Computed values

According to r2SCAN, CsTlO₂ (P6₃/mmc) has a bulk modulus B_0 of 80 GPa.
At the r2SCAN level, the (001) In₅As₃S₃ surface (Cm) (remark: may be polar) shows a surface energy per unit area of 0.6 J m⁻².
At the r2SCAN+rVV10 level, ZrAsSe (P4/nmm) shows a magnetic moment of 0.0 Bohr magnetons per atom.
According to r2SCAN, the (210) La₂SnO₅ surface (Pnma) (on: anion) has an E_ads(H) on an anion of -0.05 eV.
According to r2SCAN, the (101̄) Mg₂Si₅N₈ surface (P2₁) has an ionization potential of 5.1 eV.
At the r2SCAN+rVV10 level, the (10-14) surface of Pb2TeSe (R-3m) shows an ionization potential of 4.7 eV.
According to r2SCAN, YCu₄Si₃ (P4/mmm) has a mean formation energy of a set of vacancies of 1.53 eV.
According to r2SCAN+rVV10, Ba4InI3 (P2/c) has a bulk modulus B_0 of 18 GPa.